DFT results

Within DFT-r2SCAN, tetragonal Ba₂ZnIn₄Ga₃ (P4̄m2) is found to have a plasma frequency ω_p of 3.95 eV, an rms band velocity at the Fermi level of 7.41 ×10⁵ m/s, a product of resistivity and mean free path of 25.1 ×10⁻¹⁶ Ω m², a lowest plasma frequency ω_p of 2.64 eV, a Drude plasma energy (maximum over directions) of 4.46 eV and a ρλ along the most favorable axis of 20.3 ×10⁻¹⁶ Ω m².